DFT results

Within PBEsol on HSE06 geometries, interstitial H (charge +1; 1.5 Å into the amorphous SiO2 from the interface; nearest its centre are H at 0.0 Å, O at 1.0 Å and O at 2.0 Å) in a stack of a-Al2O3-coated a-SiO2 (remark: atoms' shifts narrowly missed their lab check; one small model of the interface; includes a wider rearrangement of the stack) is found to have an initial-state shift in the 2p binding energy of one silicon atom caused by the defect centered 3.1 Å away of 0.44 eV and an initial-state shift in the 2p binding energy of one silicon atom caused by the defect centered 3.4 Å away of 0.55 eV.
Within DFT (r2SCAN), Re diffusion via vacancies in tantalum nitride (TaN) [#189] (at a Ta lattice site with a paired Ta vacancy, rich limits bounded by the pure elements or by spontaneously forming vacancies, no competing compounds included) (remark: this method missed its lab check; may not be converged with the cell's size; diffusion in real samples may be far faster) is found to have an Ea for diffusion, equilibrium cv, Ta-rich of 6.09 eV and an Ea for diffusion, equilibrium cv, N-rich of 3.39 eV.
Within r²SCAN+rVV10//rev-vdW-DF2, the reaction SiH2I* → SiHI* + H* on Si/Ti-terminated Ti5Si3(0001) (remark: the same calculation in rev-vdW-DF2 missed its lab check; run without spin, with rev-vdW-DF2's change with spin added; the program warned about an electronic state) is found to have a transition-state energy relative to the adsorbed reactant of 0.52 eV.
An O atom (bonded to 2 In and 1 Ga; to 2 In and 2 Ga without the defect; 3.37 Å from the defect) at an O vacancy (charge +2; the missing O was bonded to 3 Ga; nearest metals Ga at 1.9 Å, Ga at 2.1 Å, Ga at 2.4 Å, Ga at 3.1 Å and In at 3.3 Å) in amorphous In-Ga oxide (In:Ga = 1:2) was studied in HSE06 on r²SCAN geometries (remark: such values missed their lab check; a learned potential made the glass), where its ¹⁷O quadrupolar coupling constant C_Q equals 4.54 MHz.
Within PBEsol on rescaled r²SCAN geometries, the Cl interstitial in vanadium nitride (VN) [#187] (Cl on the N site with the host atom pushed off it, p(Cl2) = 1 bar, assuming no compound formation) (remark: not checked against measurements; the lowest interstitial has a host atom off its site, which may take a high barrier to reach; in the undisturbed crystal it would dissolve less, bind to vacancies much more strongly and perhaps move faster; the small cell strains the interstitial, raising its energy) is found to have a base-10 logarithm of the solid solubility of chlorine at 100 °C in atoms per matrix atom of -117.1, a base-10 logarithm of the solid solubility of chlorine at 400 °C in atoms per matrix atom of -67.0 and a base-10 logarithm of the solid solubility of chlorine at 800 °C in atoms per matrix atom of -43.8.
one CO molecule on free-standing graphene with a six-atom pore (one ring) was studied in RPBE-D3(0) on r²SCAN+rVV10 geometries (remark: r2SCAN+rVV10 missed its lab check on the few such cases measured; the molecule can also react with the sheet), where its physisorption binding energy Eb (negative for a bound state) equals -0.128 eV.
Within DFT (r2SCAN), zirconium carbide (ZrC) [#225] (under (110)[1-10] shear, all other stress components relaxed) (remark: past the first instability in r2SCAN) is found to have a smallest zirconium–carbon separation at maximum stress between atoms that were neighbours at zero strain of 2.19 angstrom and a largest separation of initially neighbouring zirconium and carbon atoms at the highest stress reached of 2.83 angstrom.
missing O atom with H added, near the boundary of amorphous HfO2 on amorphous SiO2 (depth in a-SiO2 = 1.5 Å, relative to interface 1) was studied in HISS (remark: one site in one model; shallow levels aren't counted; the passivant doesn't stay bonded at the defect; the defect moves or rebonds away from this site; includes a wider rearrangement of the stack; its depth differs with its charge), where its stable charge state q at EF = EV (amorphous HfO2) equals 3 e and its q(EF = E_CBM), a-HfO2 equals -1 e.
a single O atom inserted into amorphous Ti35Si22N43 (one supercell, lowest-energy site, Si at 1.67 and 1.70 Å and Ti at 2.27 Å, without ZPE) was studied in DFT (r2SCAN) (remark: not checked against measurements; a site's energy may be too low, if the glass itself settled; a cell of the glass isn't fully settled; a most stable site has a host atom moved to another place, and a lower one may have been missed; a learned potential made the glass), where its solution energy E_sol at the lowest-energy site (per atom, referenced to triplet O2 gas) equals -5.13 eV.
Within r²SCAN+rVV10, the reaction N-Zr(NH2)2(NMe2)* + NH3 → N-Zr(NH2)3* + HNMe2 (co-reactant's ligand exchange; following N-H* + Zr(NMe2)4 → N-Zr(NMe2)3* + HNMe2 and then N-Zr(NMe2)3* + NH3 → N-Zr(NH2)(NMe2)2* + HNMe2 and then N-Zr(NH2)(NMe2)2* + NH3 → N-Zr(NH2)2(NMe2)* + HNMe2; the grafted Zr is bonded to one N, one NH and one NH2 of the surface) on β-Si3N4(0001) with 6.0 NH2 and 6.0 NH per nm² (1.50 nm² cell) (remark: not checked against measurements; includes a rearrangement of the surface) is found to have a binding energy of the reactant to the surface (negative if bound) of -0.72 eV.
Substitutional C on the O site in zincite (zinc oxide) (net spin moment: 3 μB for charge +1, 2 μB for charge 0) was studied in DFT (r2SCAN) (remark: one charge is never the lowest (negative U); such energies were too low in their lab check), where its vertical PL energy, conduction band electron captured by the defect at q = +1 equals 0.15 eV and its vertical absorption energy for exciting a valence band electron to the defect at charge +1 equals 1.11 eV.
An O atom (bonded to 2 Ga and 1 Zn; 3.55 Å from the defect) at interstitial H (charge +1; as a hydroxyl; nearest metals Ga at 2.3 Å, Zn at 2.3 Å, Ga at 2.4 Å, Ga at 2.5 Å and In at 2.8 Å) in amorphous multicomponent oxide with In, Ga and Zn cations in a mole ratio of 1:4:1 was studied in DFT (r2SCAN) (remark: such values missed their lab check; a learned potential made the glass; the sign means little, as η is near 1), where its ¹⁷O quadrupolar coupling constant C_Q equals 5.76 MHz and its electric field gradient asymmetry parameter equals 0.94.